With SCAN, we obtain for CoNi (R-3m) (remark: doubtful: it includes the strain energy of another functional's geometry) a relative total energy (P4/nmm phase taken as zero) of 18.61 meV atom⁻¹.
With r²SCAN, we obtain for monoclinic Mn16SiGe (C2/m) a mean atomic volume of 10.7 Å3/atom.
With r2SCAN+rVV10, we obtain for monoclinic gallium(II) bromide (GaBr2) (C2/m) a ρ of 4.049 g/cm3, an average nearest-neighbor distance ⟨dNN⟩ of 2.367 angstrom, an a-axis lattice constant of 9.759 angstrom, a lattice parameter b of 7.533 angstrom, a lattice parameter c of 5.240 angstrom and a β angle of the conventional unit cell of 102.2 deg. As measured, GaBr2 (phase not stated) has a density of 3.471 g/cm³.
Calculations on monoclinic ScHfAu4 (C2/m) (applied [001]–[010] shear of +1.5%) with r2SCAN-L yield an electronic density of states near the Fermi level (within about 0.2 eV) of 0.228 states/eV per atom.
With r²SCAN, we obtain for monoclinic La2Ni4Sb2CN (C2/m) (uniaxial strain ∥ [010]: -1.5%) a longest N bond length in the first coordination shell of 1.921 angstrom and an average strain perpendicular to the loading direction of 0.525 %.
With LDA, we obtain for trigonal PdAu2CuIn2 (P3m1) an electronic density of states near the Fermi level (within about 0.2 eV) of 0.259 states/eV per atom.
Calculations on trigonal PbAs4Se7 (P-3m1) with r2SCAN+rVV10 yield a ΔEf of -0.17 eV atom⁻¹.
Calculations on hexagonal NbVCo6 (P-6m2) with RPA@r2SCAN (remark: doubtful: it includes the strain energy of another functional's geometry) yield a ΔEf of -0.07 eV atom⁻¹.
With r²SCAN, we obtain for orthorhombic TiNb6C2N5 (Imm2) a ΔEf of -1.11 eV atom⁻¹.
With MVS, we obtain for H4FeO2Br2 (C2/m) (spins up-up-down-down) a magnetic moment per atom of 0.00 μB/atom.
Calculations on orthorhombic MgPt2 (Pnma) with EAM (force field) yield a lowest ω_opt(Γ) (< 0 if imaginary) of 24.08 cm⁻¹.
Calculations on Zr2PdAuGa2 (P3m1) (P3m1 order with 25% unlike pairs) with MS-PBEl (remark: doubtful: it includes the strain energy of another functional's geometry) yield a ΔEf of -0.78 eV atom⁻¹.
With BLYP, we obtain for cubic Mg6GeO8 (Fm-3m) (under biaxial strain of -1.6% in the (001) plane) an average electron effective mass of 0.39 mₑ.
With LDA, we obtain for monoclinic In6NPAs4 (Pm) a theoretical electronic band gap of 0.00 eV.
With HSE12, we obtain for orthorhombic PdSiS (Pca21) a theoretical minimum direct band gap of 1.440 eV.
With HSEsol, we obtain for tetragonal TaPd9Ga2 (I4/mmm) (I4/mmm ordered phase, 67% dissimilar pairs) an electronic density of states near the Fermi level (within about 0.4 eV) of 0.271 states/eV per atom.
Calculations on orthorhombic Ni4SiGe (Pmn21) with PBEsol yield an electronic density of states near the Fermi level (within about 0.4 eV) of 0.434 states/eV per atom.
Calculations on trigonal V2IrNi2Si4 (P3m1) (+2% [0001] uniaxial strain, lateral dimensions fixed) with rMS-RPBEl yield a magnetic moment per atom of 0.19 μB/atom.
Calculations on tetragonal Ni2Al (I4/mmm) with LAK yield a mean atomic volume of 11.7 Å3/atom.
Calculations on tetragonal CrPd2Ag (P4/mmm) with r²SCAN yield an elastic stiffness constant C12 of 97.78 GPa, an elastic stiffness constant C13 of 125.7 GPa, an elastic stiffness constant C33 of 180.8 GPa, an elastic stiffness constant C44 of 84.96 GPa, a highest spin magnetic moment among all atomic sites of 3.691 μB and a mL (most magnetic element) of 0.013 μB.
Calculations on Ba2Au3In4Ga (P-4m2) (-1.5% biaxial strain in the (100) plane, other dimensions held) with r²SCAN yield an average nearest-neighbor distance ⟨dNN⟩ of 2.909 angstrom, a d_min(In–first shell) of 2.707 angstrom and a longest In bond length in the first coordination shell of 2.803 angstrom.
With TM, we obtain for rhombohedral Al3Se3S (R-3m) an electronic density of states near the Fermi level (within about 0.4 eV) of 0.251 states/eV per atom.
With r2SCAN+D3(BJ), we obtain for monoclinic SeOCl2 (P21/m) (pressurized to 0.5 GPa) a median energy of optical transitions of 6.207 eV.
With r²SCAN, we obtain for rhombohedral Mg3Sn2S2Te3 (R3m) a mean atomic volume of 25.4 Å3/atom.